Computed values

With DFT (r2SCAN), we obtain for an O atom (bonded to 2 In and 1 Ga; 3.21 Å from the defect) at interstitial H (charge -1; as H on metal; nearest metals In at 1.8 Å, In at 2.7 Å, Zn at 2.8 Å, Zn at 2.9 Å and Zn at 3.5 Å) in amorphous In-Ga-Zn-O (In:Ga:Zn = 2:1:1) (remark: not checked against measurements; a learned potential made the glass; usually not the lowest form at this charge; without the cell's charged background, about 0.2 eV higher per unit of positive charge; with the core hole its sign may differ) an O 1s XPS binding energy shift (initial-state approximation) referenced to the mean of all O sites in the defect-free film of -0.14 eV and an initial-state O 1s core-level binding energy shift relative to the same atom in the defect-free structure of 0.07 eV. With DFT (r2SCAN), we obtain for an O atom (bonded to 2 In and 1 Zn; to 2 In and 2 Zn without the defect; 2.58 Å from the defect) at an O vacancy with one H 2.1 Å away (charge -1; as H on metal; the missing O was bonded to 3 In; the metals nearest to the vacant site are In at 1.7 Å, In at 1.8 Å, In at 2.2 Å, In at 3.6 Å and In at 3.9 Å) in amorphous In-Zn-O with In:Zn = 5:1 (remark: not checked against measurements; a learned potential made the glass; the structure isn't a minimum in HSE06; metals trap two of the electrons, and in HSE06 such forms are almost never as stable as charge +1; without the cell's charged background, about 0.2 eV higher per unit of positive charge; with the core hole its sign may differ) an O 1s XPS binding energy shift (initial-state approximation) referenced to the mean of all O sites in the defect-free film of -0.15 eV and an initial-state O 1s core-level binding energy shift relative to the same atom in the defect-free structure of -0.25 eV. Calculations on an O atom (bonded to 3 Ga; to 4 Ga without the defect; 2.51 Å from the defect) at interstitial H (charge -1; as a hydroxyl; nearest metals Ga at 2.4 Å, Ga at 2.5 Å, Ga at 2.7 Å, Ga at 2.9 Å and Ga at 3.2 Å) in amorphous Ga2O3 with DFT (r2SCAN) (remark: not checked against measurements; a learned potential made the glass; metals trap two of the electrons; includes a lasting rearrangement of the glass; without the cell's charged background, about 0.2 eV higher per unit of positive charge; with the core hole its sign may differ) yield an O 1s XPS binding energy shift (initial-state approximation) referenced to the mean of all O sites in the defect-free film of -0.09 eV and an initial-state O 1s core-level binding energy shift relative to the same atom in the defect-free structure of -1.39 eV. With DFT (r2SCAN), we obtain for an O atom (bonded to 2 In and 2 Ga; 2.34 Å from the defect) at an O vacancy holding one H (charge -1; as H on metal; the missing O was bonded to 1 In, 2 Ga and 1 Zn; nearest metals Ga at 1.8 Å, In at 1.9 Å, Ga at 2.3 Å, Zn at 2.3 Å and Ga at 3.5 Å) in amorphous In-Ga-Zn oxide (In:Ga:Zn = 3:2:1) (remark: not checked against measurements; a learned potential made the glass; metals trap two of the electrons, and in HSE06 such forms are almost never as stable as charge +1; without the cell's charged background, about 0.2 eV higher per unit of positive charge; with the core hole its sign may differ) an O 1s XPS binding energy shift (initial-state approximation) referenced to the mean of all O sites in the defect-free film of 0.74 eV and an initial-state O 1s core-level binding energy shift relative to the same atom in the defect-free structure of 0.12 eV. With DFT (r2SCAN), we obtain for an O atom (bonded to 2 Ga and 1 Zn; 3.08 Å from the defect) at an O vacancy with one H 2.5 Å away (charge -1; as H on metal; the missing O was bonded to 2 In and 2 Zn; the metals nearest to the vacant site are In at 1.7 Å, Zn at 1.8 Å, In at 2.1 Å, Zn at 2.3 Å and Ga at 3.4 Å) in a-InGaZnO4 (low density, 5.24 g/cc) (remark: not checked against measurements; a learned potential made the glass; it may ionize in a larger cell; metals trap two of the electrons, and in HSE06 such forms are almost never as stable as charge +1; without the cell's charged background, about 0.2 eV higher per unit of positive charge; with the core hole its sign may differ) an O 1s XPS binding energy shift (initial-state approximation) referenced to the mean of all O sites in the defect-free film of -0.03 eV and an initial-state O 1s core-level binding energy shift relative to the same atom in the defect-free structure of -0.05 eV. With DFT (r2SCAN), we obtain for an O atom (bonded to 2 In, 1 Ga and 1 Zn; to 2 In, 1 Ga and 2 Zn without the defect; 3.17 Å from the defect) at interstitial H (charge -1; as a hydroxyl; nearest metals Zn at 2.5 Å, Ga at 2.7 Å, Zn at 2.7 Å, In at 2.9 Å and In at 2.9 Å) in amorphous In-Ga-Zn oxide (In:Ga:Zn = 2:1:3) (remark: not checked against measurements; a learned potential made the glass; it may ionize in a larger cell; metals trap two of the electrons, and in HSE06 such forms are almost never as stable as charge +1; includes a lasting rearrangement of the glass; without the cell's charged background, about 0.2 eV higher per unit of positive charge; with the core hole its sign may differ) an O 1s XPS binding energy shift (initial-state approximation) referenced to the mean of all O sites in the defect-free film of 0.06 eV and an initial-state O 1s core-level binding energy shift relative to the same atom in the defect-free structure of -0.07 eV. Calculations on an O atom (bonded to 1 Ga and 2 Zn; 3.27 Å from the defect) at an O vacancy with one H 2.1 Å away (charge -1; as H on metal; the missing O was bonded to 1 In, 1 Ga and 1 Zn; the metals nearest to the vacant site are Zn at 1.5 Å, Ga at 1.6 Å, In at 2.4 Å, Ga at 3.1 Å and Zn at 3.3 Å) in amorphous In-Ga-Zn-O (In:Ga:Zn = 1:3:2) with DFT (r2SCAN) (remark: not checked against measurements; a learned potential made the glass; the structure isn't a minimum in HSE06; metals trap two of the electrons, and in HSE06 such forms are almost never as stable as charge +1; without the cell's charged background, about 0.2 eV higher per unit of positive charge; with the core hole its sign may differ) yield an O 1s XPS binding energy shift (initial-state approximation) referenced to the mean of all O sites in the defect-free film of -0.21 eV and an initial-state O 1s core-level binding energy shift relative to the same atom in the defect-free structure of -0.02 eV. Calculations on an O atom (bonded to 1 In and 2 Ga; to 1 In, 2 Ga and 1 Zn without the defect; 2.37 Å from the defect) at an O vacancy (charge +2; the missing O was bonded to 1 In and 2 Ga; nearest metals Ga at 2.0 Å, In at 2.0 Å, Ga at 3.0 Å, Ga at 3.1 Å and Ga at 3.5 Å) in amorphous In-Ga-Zn-O (In:Ga:Zn = 2:3:1) with DFT (r2SCAN) (remark: not checked against measurements; a learned potential made the glass; without the cell's charged background, about 0.2 eV higher per unit of positive charge; with the core hole its sign may differ) yield an O 1s XPS binding energy shift (initial-state approximation) referenced to the mean of all O sites in the defect-free film of 0.45 eV and an initial-state O 1s core-level binding energy shift relative to the same atom in the defect-free structure of -0.04 eV.